First-principles data

With r2SCAN+rVV10, we obtain for the reaction As-Se + HCl → As-Cl + H-Se of one molecule with one As-Se bond in As2Se3 (amorphous) (at one 2.4 Å bond picked as typical, with the attacked As bonded to 3 Se, and the leaving Se to 1 Se and 1 As at an angle of 97° to the bond, in the product) (remark: a learned potential made the glass) a Bader charge of the attacked As of 0.76 e, a Bader charge of the leaving Se of 0.02 e, a Bader charge of the molecule's Cl of -0.49 e and a Bader charge of the transferred H of -0.02 e.